Computed values

r2SCAN predicts that an In atom (neighbours O at 2.06, 2.09, 2.18, 2.20 and 2.23 Å; nearest metal Zn at 2.95 Å; 6.76 Å from the defect) at an O vacancy holding one H (charge 0; as H on metal; the missing O was bonded to 1 In, 1 Ga and 1 Zn; nearest metals In at 1.7 Å, Zn at 2.2 Å, Zn at 3.2 Å, In at 3.4 Å and Ga at 3.4 Å) in underdense amorphous InGaZnO4 of density 4.75 g/cm³ (remark: a learned potential made the glass; this form is never the stable one in HSE06) has a s-channel spin population in the atom's projector augmented-wave sphere of 0.001 electrons, a p-projected spin density integrated over the atomic PAW sphere of 0.000 electrons and a d spin density integrated over the atom's PAW sphere of 0.000 electrons.

rev-vdW-DF2 with HSE06 band edges predicts that substitutional Re on the Sn site in α-SnO (with the pure elements as reservoirs) (remark: an unsure finite-size correction; not checked against measurements) has a defect formation energy at mid-gap of 3.97 eV and a favoured charge state with the Fermi energy at the middle of the band gap of 1 e.